{"compound": "1T-TaSe2", "space_group": "P-3m1", "method": "r²SCAN+rVV10", "remark": "doubtful: it includes the strain energy of another functional's geometry", "formation energy [eV per atom]": -0.89}
{"compound": "CuAu-ordered Ga0.5Al0.5N", "space_group": "P-4m2", "method": "WC", "remark": "doubtful: it includes the strain energy of another functional's geometry", "formation energy [eV per atom]": -0.97}
{"compound": "AgCuCl2", "space_group": "P4/mmm", "method": "DFT-PBE", "formation energy [eV per atom]": -0.30}
{"compound": "ordered Na0.25Rb0.75H", "space_group": "C2", "method": "revPBE+D3", "remark": "doubtful: it includes the strain energy of another functional's geometry", "formation energy [eV per atom]": -0.11}